Calculated properties

crystal & case & functional & remark & result \\
\hline
noncrystalline SiO2 surface with 4.1 OH per 100 Å² & etch step (*O)3SiF + PF5(g) → (*O)2SiF2 + *OPF4 (PF5 breaking the Si-O back bond), Si site, starting coordination 1 F (1.58 Å) + 3 O (1.60, 1.61, 1.63 Å), rupture of the 1.60 Å bond, lateral cell area 1.45 nm² & transition-state theory on HSE06-D3(BJ)//r²SCAN+rVV10 with a ωB97M-V cluster correction & r2SCAN+rVV10 missed its lab check on barriers; one patch of a glass that a learned potential made; one site of one small amorphous model; the reference surface relaxed to a lower form; the surface is metastable, as it has a lower form & log10 of the rate of crossing the barrier in s⁻¹ (from the gas at 1 Torr, per free site, 25 °C) -15.3; log10 of the rate of crossing the barrier in s⁻¹ (from the gas at 1 Torr, per free site, 250 °C) -8.9; log10 of the rate of crossing the barrier in s⁻¹ (from the gas at 1 Torr, per free site, 600 °C) -5.3; log10 of the rate constant of crossing the barrier in s⁻¹ (from the adsorbed state, 25 °C) -11.1; log10 of the rate constant of crossing the barrier in s⁻¹ (from the adsorbed state, 250 °C) -1.9; log10 of the rate constant of crossing the barrier in s⁻¹ (from the adsorbed state, 600 °C) 3.0 \\
2×1-reconstructed Si(100) surface with each dimer atom capped by a single hydrogen atom & reaction Si-H* + InCl3 → Si-InCl2* + HCl (ligand exchange on a hydrogen-ended surface), in-plane supercell area of 1.18 nm² & transition-state theory on rev-vdW-DF2//r²SCAN+rVV10 & not checked against measurements; a higher saddle may lie on the way; other bonds change too & log10 of the rate of crossing the barrier in s⁻¹ (from the gas at 1 Torr, per free site, 100 °C) -1.6; log10 of the rate of crossing the barrier in s⁻¹ (from the gas at 1 Torr, per free site, 200 °C) -0.9; log10 of the rate of crossing the barrier in s⁻¹ (from the gas at 1 Torr, per free site, 300 °C) -0.4; log10 of the rate of crossing the barrier in s⁻¹ (from the gas at 1 Torr, per free site, 400 °C) -0.1; log10 of the rate constant of crossing the barrier in s⁻¹ (from the adsorbed state, 100 °C) 1.2; log10 of the rate constant of crossing the barrier in s⁻¹ (from the adsorbed state, 200 °C) 3.7 \\